* amorphous In-Ga-Zn-O (In:Ga:Zn = 3:2:1), Ga atom (bonded to 4 O; 3.63 Å from the defect) at an O vacancy (charge 0; the missing O was bonded to 3 In and 1 Zn; nearest metals In at 1.9 Å, Zn at 1.9 Å, In at 2.1 Å, In at 3.2 Å and Zn at 3.5 Å): r²SCAN (remark: such values missed their lab check; a learned potential made the glass; it may ionize in a larger cell; the sign means little, as η is near 1) nuclear quadrupole coupling constant C_Q of ⁷¹Ga 10.8 MHz, η (EFG) 0.92
* α-cristobalite SiO2(101) slab terminated by 4.9 single Si–OH groups per nm² of surface, etch step (*O)SiF3 + HCOOH(g) → *OH + SiF3(OCHO)(g) (HCOOH breaking the last Si-O back bond; once the site has reacted with 2 HF), simulation cell of 1.63 nm²: RPBE//r²SCAN+rVV10 (remark: not checked against measurements) initial-state adsorption energy Ead (negative for binding) -0.10 eV, reaction energy ΔEr (free reactants → free products) 0.23 eV, ΔE on going from isolated reactants to isolated products at the preferred site among those tested 0.16 eV, reaction energy from separated reactants to adsorbed products 0.36 eV, E_des of the gaseous product -0.13 eV
* SiFI2(ads) → SiI2(ads) + F(ads) on clean Si-terminated ZrSi2(021), axes c < a < b: harmonic transition-state theory on optB88-vdW//rev-vdW-DF2 (remark: the same calculation in rev-vdW-DF2 missed its lab check on barriers) base-10 logarithm of the forward reaction rate constant in s⁻¹ at 200 °C 4.6, base-10 logarithm of the forward reaction rate constant in s⁻¹ at 300 °C 6.0, base-10 logarithm of the forward reaction rate constant in s⁻¹ at 400 °C 6.9, 300 °C reverse rate constant per site at unit coverages, log10(k/s⁻¹) 4.1
* H/Ge(110) at a coverage of one H on every top-layer Ge atom, etch step (*Ge)(*GeH)GeBr2 + HBr(g) → (*Ge)GeBr3 + *GeH2 (HBr breaking the Ge-Ge chain bond; once the site has reacted with 1 HBr), simulation cell of 1.36 nm²: HSE06-D3(BJ)//r²SCAN+rVV10 (remark: its k-points omit Γ, so the gap may be too wide; other bonds change too) calculated transition-state bandgap of the thin slab with surface states 0.96 eV